Calculated properties

Crystal, Symmetry, System, Method, Remark, Lowest optical phonon frequency at Γ (imaginary shown as negative) [cm⁻¹]
GeSnN₂, "R3̄m, no. 166", -, optB88-vdW, -, -160.5
cubic ZrC, -, uniaxial [001] strain of +1.5%, LDA, -, 405.0
iridium cobalt nickel silicide IrCo₂NiSi₄, "Pm, no. 6", -, MACE-MPA-0 (machine-learned potential), doubtful: it relaxed to a cell whose proportions differ from the given one's by over 8%, 113.7
orthorhombic CrB, -, uniaxial [010] strain of -2%, r2SCAN, -, 297.4